DFT results

Task: estimate the LDA on r2SCAN+rVV10 geometries result for Y in place of Ga at the 180° domain wall on (10-10) in wurtzite GaN (the zigzag inversion boundary IDB*, charge 0, one defect per 99 Å² of wall) (remark: not checked against measurements).
Answer: Eb to the domain wall (positive if attractive) 0.166 eV and energy difference between the two domains (absolute value) 0.000 eV

Task: estimate the HSE06 on r2SCAN+rVV10 geometries result for Fe in place of Ti paired with a vacancy of O at the 180° domain wall on (100) in tetragonal PbTiO3 (with a and b clamped to SrTiO3, charge +1, defect at (0.5, 0.5, 0.5) and (0, 0.5, 0.5) of the non-polar parent's cell, one defect per 65 Å² of wall) (remark: not checked against measurements; uncorrected for its images' field, which can attract the wall).
Answer: Eb to the domain wall (positive if attractive) 0.398 eV and energy difference between the two domains (absolute value) 0.001 eV

Task: estimate the r2SCAN on r2SCAN+rVV10 geometries result for a vacancy of Al paired with O in place of N at the 180° domain wall on (11-20) in wurtzite AlN (the armchair inversion boundary, charge -2, defect at (0.333, 0.667, 0) and (-0.333, 0.333, 0) of the non-polar parent's cell, one defect per 107 Å² of wall) (remark: not checked against measurements; uncorrected for its images' field, which can attract the wall).
Answer: Eb to the domain wall (positive if attractive) 0.381 eV and energy difference between the two domains (absolute value) 0.000 eV

Q: What does r2SCAN+rVV10 give for Gd substituting for Hf paired with an O vacancy at the 180° domain wall on (010) in polar orthorhombic (Pca2₁) Hf0.5Zr0.5O2 (with the tetragonal pattern reversed and the polar layers in register, which is locally Pbca, cations ordered in planes that alternate along c, charge +1, defect at (0, 0, 0) and (0.25, -0.25, 0.25) of the non-polar parent's cell, 3-fold O site, one defect per 53 Å² of wall) (remark: not checked against measurements; uncorrected for its images' field, which can attract the wall)?
A: The Eb to the domain wall (positive if attractive) is 0.047 eV and the energy difference between the two domains (absolute value) is 0.000 eV.